DFT results

r2SCAN molecular dynamics run on initially bare Cu(111), then modified (added N: 9.1 per nm²), recoil ejection of N from the surface, kick along the outward normal to the N atom, which has 3 N-Cu bonds to the surface and is outermost, 0.66 nm² cell at 0 K, one trajectory after a recoil of 5.748 eV finished: local magnetic moment in the atomic spheres of the N at 6.23 fs = 0.50 μB, local magnetic moment in the atomic spheres of the N at 13.92 fs = 0.83 μB, local magnetic moment in the atomic spheres of the N at 24.81 fs = 1.42 μB, local magnetic moment in the atomic spheres of the N at 37.88 fs = 1.68 μB, local magnetic moment in the atomic spheres of the N at 60.34 fs = 1.84 μB, local magnetic moment in the atomic spheres of the N at 88.41 fs = 1.90 μB